Computed values

Calculations on Sn substituting for Al at the Σ5 (310)[001] symmetric tilt grain boundary in CsCl-type IrAl (one solute atom per 0.85 nm²) with RPBE (remark: not checked against measurements) yield a segregation energy from a substitutional site in bulk IrAl (negative if bound) (most stable site) of -1.82 eV.

With hybrid DFT (HSE06), we obtain for Al substituting for Si near the Si3N4/Al0.25Ga0.75N interfaces on both polar faces (0.8 Å into the amorphous Si3N4 from interface 2, the N face, (000-1), of Al0.25Ga0.75N against Si3N4, at a site bonded to 4 N) (remark: one site in one model; this method missed its lab check) a transition level above valence band of Al0.25Ga0.75N (0/-1) of 1.03 eV, a transition level below conduction band of Al0.25Ga0.75N (0/-1) of 2.69 eV, a transition level above valence band of amorphous Si3N4 (0/-1) of 0.50 eV and a transition level below conduction band of amorphous Si3N4 (0/-1) of 3.94 eV.